Computed values

Crystal; Symmetry; Case; Method; Remark; Calculated smallest direct gap [eV]
Fr2Li3Cl5; C2/m; -; DD-r²SCANH; -; 8.081
CH2ClF; P21; at 4 GPa; HSE06+D3; -; 8.159
InBPAs; Pmm2; -; HSE06; doubtful; 0.647
Cs2RbKF4; P2/m; on the lattice of Cs2RbTlF4; HSE12s; -; 7.798